Simulation summary

C4H8K2N4NiO10 (space group P21/c) / HSE06 / computed bandgap energy: 3.92 eV
Sm2MoO6 (space group C2/c) / HSE06 (remark: 4f levels left out) / computed bandgap energy: 3.44 eV
PuBr2Cl3 (space group Cm) / HSE06 / computed bandgap energy: 1.42 eV
KTiHF6 (space group P1) / r2SCAN / computed bandgap energy: 5.45 eV
FePSe (space group P21/c) / HSE06 / computed bandgap energy: 2.08 eV
C4H4AgN3O2 (space group Pca21) / HSE06 / computed bandgap energy: 5.20 eV
LaMnOTe2 (space group C2/m) / r2SCAN / computed bandgap energy: 0.00 eV
SrFeC (space group P4/nmm) / HSE06 / computed bandgap energy: 0.00 eV